Formula & Space group & System & Functional & Remark & Result \\
\hline
one added water molecule (whole or as two hydroxyls) in amorphous In-Ga oxide (In:Ga = 3:1) & - & at a site beside a void where it rests at charge 0 as two hydroxyls, with O bonded to In at 2.17 Å, In at 2.21 Å, In at 2.23 Å, and O bonded to Ga at 1.86 Å, Ga at 2.17 Å & HSE06 & a learned potential made the glass; not checked against measurements, and a related check on crystals missed; one site in one model & energy as two hydroxyls less that as the whole molecule -0.17 eV \\
MgO & Fm-3m & vacancy of Mg next to interstitial H, charge +1, spin 1, about Cs symmetry, nucleus: O with 5 Mg at 2.05 to 2.09 Å, 3.03 Å from the atom with the most spin, mean of 2 alike & r2SCAN on HSE06 geometries & HSE06, which gave the structure, may spread the hole too far; in a test radical the isotropic part was over 25% off the all-electron value & isotropic ¹⁷O hyperfine coupling a -9.18 MHz; axial ¹⁷O hyperfine coupling b (A∥ = a + 2b) -10.2 MHz \\
(101) surface of α-cristobalite SiO$_{2}$ with 4.9 NH$_{2}$ groups per nm² & - & band of the C-H stretch of CH2 bonded to C and N (mixed with the antisymmetric C-H stretch of CH3 bonded to C; the higher in wavenumber of 2 such; one mode per cell) at the reacting site after the step N-H* + Hf(NEtMe)4 → N-Hf(NEtMe)3* + HNEtMe, A$_{cell}$ = 1.6 nm² & rev-vdW-DF2 & not checked against measurements; one of several forms of this termination; the product may have lower forms & infrared intensity (per cell, field normal to the surface) 2.9 km/mol \\
titanium (Ti) & P6$_{3}$/mmc, #194 & one hydrogen atom captured by a single vacancy, H coordination: 5 Ti, incl. E$_{f}$(vacancy), H source: H$_{2}$ gas & RPBE on rescaled r2SCAN geometries & not checked against measurements & solution energy (without zero-point energy) 1.51 eV; solution energy (with zero-point energy from r2SCAN) 1.57 eV \\
O vacancy near the interface of monoclinic HfO$_{2}$(001) on amorphous SiO$_{2}$ & - & 3.4 Å from interface 1 in a-SiO$_{2}$, coordinated by 2 Si & HSE06 & one site in one model; a metastable level; this method missed its lab check; includes rebonding & vertical level above valence band of monoclinic HfO2 (charge +1 to 0) 5.70 eV; relaxation energy after the vertical transition (charge +1 to 0) 3.73 eV; mass-weighted displacement ΔQ between the charge states (+1/0) 20.5 amu^½ Å \\
monoclinic HfO$_{2}$, space group P21/c, with Zr substituted on 25% of the cation sublattice & - & no applied stress, one SQS realization with cell contents Hf$_{24}$Zr$_{8}$O$_{64}$ & HSE06 on r2SCAN+rVV10 geometries & not checked against measurements & energy relative to the polar Pca21 phase -67.5 meV per formula unit \\
thermal ALD of Ir on Ir(111) from IrCl3, then O2, then H2 & - & doses: 10 Pa for 2 s then 100 Pa for 10 s then 100 Pa for 10 s, with 5 s purges & a mean-field microkinetic model on optB88-vdW//rev-vdW-DF2 (worse than guessing on published processes) & this model missed its lab check; unlimited, CVD-like growth from an endless supply of gas & net Ir growth per cycle (300 °C) 22 atoms/nm² \\
CuAu-ordered GaAlAs2 & P-4m2 & Er on Ga's site, an ordered alloy & r2SCAN & - & Bader charge of the Er atom (defect charge 0) 1.71 e \\